Computed values

Crystal & Symmetry & System & Theory & Remark & Result \\
\hline
amorphous HfO2 with 6.7 OH per nm² & - & butyl(dimethylamino)dimethylsilane adsorbed, 1.19 nm² cell & transition-state theory on optB88-vdW//r2SCAN+rVV10 & not checked against measurements; crowded by its periodic images; one patch of a glass that a learned potential made & Arrhenius E_des for intact molecular desorption at 250 °C 1.37 eV; log10 of the rate constant for non-dissociative desorption in s⁻¹ at 150 °C 4.1; log10 of the rate constant for non-dissociative desorption in s⁻¹ at 250 °C 7.2; log10 of the rate constant for non-dissociative desorption in s⁻¹ at 350 °C 9.3; log10 of the rate constant for non-dissociative desorption in s⁻¹ at 450 °C 10.8 \\
diamond cubic Si & Fd-3m & Ge on Si's site next to Zn on Si's site, charge 0, spin 1, about Cs symmetry, nucleus: Ge with 3 Si at 2.37 to 2.40 Å and 1 Zn at 2.50 Å, part of the defect and with the most spin & r2SCAN on HSE06 geometries & the ground state is unsure & Voronoi spin population of the atom 0.225 electrons \\
amorphous AlOF & - & reaction Al(hfac)2* + F* → Al vacancy + AlF(hfac)2(g) at a top Al atom (originally bonded to 4 F and 2 O), in a rebuilt form of the surface, 1.39 nm² cell & ωB97M-V//r2SCAN+rVV10 & not checked against measurements; a state may be metastable; one site of one small amorphous model & E_des of the etch product 4.24 eV \\
amorphous MoO₃ slab model of molybdenum native oxide with 4.1 OH/nm² compared to an amorphous SiO₂ slab with 4.1 OH/nm² & - & initial uptake of tricarbonyl(trimethylenemethane)ruthenium after the inhibitor trimethoxy(propyl)silane (100 Pa; a layer with a one-molecule gap in each cell wherever it stays), precursor partial pressure 10 Pa & transition-state theory on rev-vdW-DF2//r2SCAN+rVV10 (no better than guessing on published processes) & this method missed its lab check on sticking probabilities; first steps on ideal surfaces, not a film's selectivity; one patch of a glass that a learned potential made; the limits are for a further step that takes 1 s or no time; the reference surface relaxed to a lower form; the slab has a lower form; this approach missed its lab check on selectivity; uptake on oxidised Mo is rough & lower bound of log10 of the oxidized-Mo-to-SiO₂ uptake-rate ratio at 250 °C -0.1; lower bound of log10 of the oxidized-Mo-to-SiO₂ uptake-rate ratio at 350 °C -2.0; log10(rox-Mo/r_SiO₂) upper bound (250 °C) 4.0; log10(rox-Mo/r_SiO₂) upper bound (350 °C) 5.6 \\
α-cristobalite SiO2(101) with 4.9 single silanols per nm² & - & N atom (in Cl2H3HfN2; bonded to 2 H, N and Hf) of the adsorbed product of the step O-HfCl3* + N2H4 → O-HfCl2(NHNH2)* + HCl (earlier: HfCl4 binds at O-H and loses Cl as HCl), coverage 0.61 per nm² & r2SCAN on r2SCAN+rVV10 geometries & the product may have lower forms & ground-state partial charge on N from Bader analysis -0.91 e; Bader charge of N with the core hole (hole charge included) -0.99 e; ΔN_Bader of the adsorbate (core-hole state minus ground state, overestimates charge transfer) 0.15 \\
amorphous indium zinc oxide with an atomic In:Zn ratio of 1:2 & - & Zn atom (neighbours O at 1.97, 1.98, 2.03 and 2.11 Å; nearest metal Zn at 2.90 Å; 3.22 Å from the defect) at interstitial H (charge 0; as H on metal; nearest metals Zn at 1.8 Å, Zn at 1.8 Å, In at 3.0 Å, In at 3.1 Å and Zn at 3.2 Å) & HSE06 on r2SCAN geometries & a learned potential made the glass; the structure isn't a minimum in HSE06; the isotropic part lacks core polarization; this form is never the stable one in HSE06 & ⁶⁷Zn isotropic hyperfine parameter A_iso -6.1 MHz; zinc-67 principal hyperfine parameter A of smallest magnitude -5.7 MHz; intermediate-magnitude ⁶⁷Zn A-tensor principal component -6.1 MHz; principal ⁶⁷Zn HFCC (largest in magnitude) -6.5 MHz \\
the reaction C2H4* → CH2CH* + H* on Cu(111) & - & - & rev-vdW-DF2 & not checked against measurements & energy of reaction with all species adsorbed separately 0.67 eV \\
perovskite-type BiScO₃ & - & R3c phase, no external stress, a ≤ b ≤ c in pseudocubic notation & DFT (LDA) & not checked against measurements; the cell is polar, so this may be a frozen ferroelectric's response & ionic polarisation using formal charges 70.5 μC/cm² \\